1. CuMnV2Se7 in C2: vdW-DF-C09 average DOS within approximately ±0.4 eV of the Fermi level 0.555 states/eV per atom, near-EF spin polarization 19.00 %, largest single-site spin moment (m_max) 3.314 μ_B
2. Ti8Si7Ge in P2/m, +1.2% uniaxial strain along [100]: vdW-DF-C09 average DOS within approximately ±0.4 eV of the Fermi level 0.594 states/eV per atom
3. In2Al4N5Sb in P3m1, at 2 GPa: GGA-PBE average DOS within approximately ±0.4 eV of the Fermi level 0.111 states/eV per atom
4. Nb3WO8 in P2/m, -1% biaxial strain in the (001) plane: SCAN average DOS within approximately ±0.4 eV of the Fermi level 0.395 states/eV per atom
5. TiMoN2 in P-6, +1% uniaxial strain along [11-20]: LDA (remark: doubtful) average DOS within approximately ±0.4 eV of the Fermi level 0.244 states/eV per atom
6. CoNiSi4 in R-3m, +1% biaxial strain in the (10-10) plane: LDA average DOS within approximately ±0.4 eV of the Fermi level 0.217 states/eV per atom
7. Zr4Ti3N7 in C2/m, +2% biaxial strain in the (001) plane: LDA average DOS within approximately ±0.4 eV of the Fermi level 0.381 states/eV per atom
8. Hg8SeS4Te3 in Cmm2, on the lattice of In8SeS4Te3: GGA-PBEsol average DOS within approximately ±0.4 eV of the Fermi level 0.462 states/eV per atom
9. CrHf4NbN6 in P-3m1, +1.2% uniaxial strain along [0001]: r2SCAN+rVV10 average DOS within approximately ±0.4 eV of the Fermi level 0.292 states/eV per atom, near-EF spin polarization -3.94 %, largest single-site spin moment (m_max) 2.261 μ_B
10. Hf4S2Se3Te3 in P3m1, +2% uniaxial strain along [1-100], other dimensions held: PBE+D3(BJ) average DOS within approximately ±0.4 eV of the Fermi level 0.181 states/eV per atom, ΔE vs. the undeformed cell 2.813 meV per atom, uniaxial stress σ (positive in tension) 1.911 GPa
11. Pb11Bi in Pmm2: GGA-PBE (remark: doubtful) average DOS within approximately ±0.4 eV of the Fermi level 0.464 states/eV per atom
12. SnGe3 in Cm, +3% shear strain between [001] and [100]: GGA-PBEsol average DOS within approximately ±0.4 eV of the Fermi level 0.109 states/eV per atom, ΔE vs. the undeformed cell 2.200 meV per atom, shear stress 0.909 GPa
13. W2GeSi3 in Cmmm, -2% uniaxial strain along [100]: GGA-PBE average DOS within approximately ±0.4 eV of the Fermi level 0.175 states/eV per atom
14. Sc8P3I3 in C2/m: LDA average DOS within approximately ±0.4 eV of the Fermi level 0.852 states/eV per atom
15. CeC3O6H3 in R3m: LDA average DOS within approximately ±0.4 eV of the Fermi level 0.777 states/eV per atom, near-EF spin polarization 83.94 %, largest single-site spin moment (m_max) 0.916 μ_B
16. WSb2 in Fdd2, on the lattice of CrSb2: LAK average DOS within approximately ±0.4 eV of the Fermi level 0.541 states/eV per atom